| crystal | case | method | remark | harm. freq. [cm⁻¹] |
|---|---|---|---|---|
| α-cristobalite SiO2(101) with 4.9 single silanols per nm² | band of the bend of OH bonded to Si (mixed with the Si-O stretch of OH bonded to Si; motion of the slab's own bonds; the higher in wavenumber of 2 such; one mode per cell) at the reacting site after the step O-H* + MoOCl4 → O-MoOCl3* + HCl, 1.6 nm² cell | r2SCAN+rVV10 | such values missed their lab check in r2SCAN+rVV10; the product may have lower forms | 949 |